{"formula": "pristine TiN(100)", "case": "bis(acetylacetonato)dicarbonylruthenium adsorbed on a full inhibitor layer of bis(dimethylamino)dimethylsilane (bound by SiMe2(NMe2)2 → SiC4H12N* + C2H6N*; 1.1 per nm²), 1.78 nm² cell", "xc": "transition-state theory on r²SCAN+rVV10", "remark": "not checked against measurements; with estimated vibrations", "Arrhenius activation energy of molecular desorption at 250 °C [eV]": 1.17, "log₁₀ of the Arrhenius prefactor for desorption of the intact molecule, in s⁻¹, at 250 °C": 22.1, "log10 of the molecular desorption rate constant in s⁻¹ at 150 °C": 8.1, "log10 of the molecular desorption rate constant in s⁻¹ at 250 °C": 10.8, "log10 of the molecular desorption rate constant in s⁻¹ at 350 °C": 12.6}
{"formula": "bare W(110)", "case": "reaction Hf(NMe2)4 → C8H23HfN4* + H* (by C-H scission; Hf(NMe2)4 = tetrakis(dimethylamido)hafnium) at a full inhibitor layer of diethyl disulfide (bound by Et2S2 → 2 C2H5S*; 2.7 per nm²), less one molecule per cell,, 1.48 nm² cell, gas at 10 Pa", "xc": "transition-state theory on optB88-vdW//r²SCAN+rVV10", "remark": "not checked against measurements; an unconfirmed saddle; with estimated vibrations", "Arrhenius activation energy of the reaction from the adsorbed state at 250 °C [eV]": 0.58, "log10 of the forward rate constant from the adsorbed state (s⁻¹) at 250 °C": 3.0, "log10 of the backward rate constant (s⁻¹) at 250 °C": 2.9, "lg of the reactive collision probability at the surface at 250 °C": -6.3}
{"formula": "wurtzite CoO(0001) with 5.7 bridging OH per nm² (a model of native cobalt oxide)", "case": "reaction C6H11O* + H2 → C6H12O + H* at a full inhibitor layer of 3-hexyne (bound by hexyne + H* → C6H11*; 2.8 per nm²), 1.40 nm² cell, gas at 10 Pa", "xc": "transition-state theory on optB88-vdW//r²SCAN+rVV10", "remark": "r2SCAN+rVV10 missed its lab check on layers' densities and losses; this method nearly closes the oxide's gap", "log10 of the site-normalised net rate (s⁻¹) at 150 °C, parallel reactions not considered": -13.4, "log10 of the site-normalised net rate (s⁻¹) at 250 °C, parallel reactions not considered": -9.1, "log10 of the site-normalised net rate (s⁻¹) at 350 °C, parallel reactions not considered": -6.3, "log10 of the site-normalised net rate (s⁻¹) at 450 °C, parallel reactions not considered": -4.7}
{"formula": "amorphous HfO2 surface with 6.7 F atoms per nm²", "case": "reaction F* + HfCl4 → Cl* + HfFCl3 at a full inhibitor layer of aniline (bound by aniline → aniline*; 3.3 per nm²), 1.19 nm² cell, gas at 10 Pa", "xc": "transition-state theory on optB88-vdW//r²SCAN+rVV10", "remark": "not checked against measurements; one patch of a glass that a learned potential made; the slab has a lower form; with estimated vibrations", "lg(k_des/s⁻¹) for gaseous product desorption, T = 250 °C": 12.9}
{"formula": "bare Cu(111)", "case": "reaction AlMe2(OiPr) → AlMe(OiPr)* + Me* (AlMe2(OiPr) = isopropoxodimethylaluminium) at a full inhibitor layer of acetylacetone (enol) (bound by Hacac → C5H7O2* + ½ H2; 2.7 per nm²), 1.48 nm² cell, gas at 10 Pa", "xc": "transition-state theory on optB88-vdW//r²SCAN+rVV10", "remark": "not checked against measurements; from a constrained structure, not a true saddle; the inhibitors move aside, over an unknown barrier; the product can fall back, so it assumes a further step that takes 1 s; the top may be a constrained point on the way into the layer; with estimated vibrations", "log10 of the site-normalised net rate (s⁻¹) at 150 °C, parallel reactions not considered": -3.1, "log10 of the site-normalised net rate (s⁻¹) at 250 °C, parallel reactions not considered": -2.6}
{"formula": "a-SiO2 with a surface OH coverage of 4.1 per nm²", "case": "bis(cyclopentadienyl)dihydridomolybdenum adsorbed on a full inhibitor layer of acetic acid (bound by AcOH + OH* → C2H3O2* + H2O; 3.4 per nm²), 1.45 nm² cell", "xc": "r²SCAN+rVV10", "remark": "not checked against measurements; one patch of a glass that a learned potential made; the slab has a lower form", "E_ads of the molecule (negative = bound) [eV]": -0.75}
{"formula": "bare Ru(0001) surface", "case": "bis(cyclopentadienyl)dimethylhafnium adsorbed on a full inhibitor layer of acetylacetone (enol) (bound by Hacac → C5H7O2* + ½ H2; 2.5 per nm²), less one molecule per cell,, 1.57 nm² cell, gas at 10 Pa", "xc": "transition-state theory on optB88-vdW//r²SCAN+rVV10", "remark": "not checked against measurements; with estimated vibrations", "log10 of the equilibrium fractional coverage of the molecular (non-dissociated) precursor state at 250 °C, ignoring its reactions": -3.5}
{"formula": "native copper oxide modeled as Cu2O(100) with 5.6 bridging OH nm⁻²", "case": "reaction HfCl4 → HfCl4* (between the inhibitors) at a full inhibitor layer of 3-hexyne (bound by hexyne + H* → C6H11*; 2.8 per nm²), 1.43 nm² cell", "xc": "r²SCAN+rVV10", "remark": "not checked against measurements; a lower path may exist; the top may be a constrained point on the way into the layer", "ΔE‡ relative to the separated reactants [eV]": -0.13, "activation energy E_a referenced to the adsorbed state [eV]": 1.37}
{"formula": "bare Mo(110) surface", "case": "MoO2Cl2 adsorbed on a full inhibitor layer of 1,3-diisopropylimidazol-2-ylidene (bound by IiPr → C9H15N2* + ½ H2; 2.0 per nm²), 1.54 nm² cell", "xc": "rev-vdW-DF2//r²SCAN+rVV10", "remark": "not checked against measurements; the adsorbed precursor is ionized, so this holds only at about one per cell; the reference layer relaxed to a lower form", "E_ads of the molecule (negative = bound) [eV]": -1.20}
{"formula": "a-Al2O3 with a surface OH coverage of 7.2 per nm²", "case": "reaction C11H19O2* + H2 → Hthd + H* at a full inhibitor layer of 2,2,6,6-tetramethyl-3,5-heptanedione (enol) (bound by Hthd + OH* → C11H19O2* + H2O; 1.8 per nm²), 1.11 nm² cell", "xc": "r²SCAN+rVV10", "remark": "crowded by its periodic images; one patch of a glass that a learned potential made; the slab has a lower form", "net Bader charge of the reacting Al atom at the TS [e]": 2.58}
{"formula": "bare Rh(111)", "case": "reaction HfCl4 → HfCl3* + Cl* at a full inhibitor layer of butanethiol (bound by BuSH → C4H9S* + ½ H2; 7.0 per nm²), less one molecule per cell,, 0.99 nm² cell", "xc": "r²SCAN+rVV10", "remark": "not checked against measurements; r2SCAN+rVV10's magnetism here may be an artefact; the inhibitors move aside, over an unknown barrier; the reference layer relaxed to a lower form; the top may be a constrained point on the way into the layer", "ΔE‡ relative to the separated reactants [eV]": 2.65, "transition-state energy difference between the inhibited and uninhibited surfaces (inhibited − uninhibited, each at its best site) [eV]": 5.12}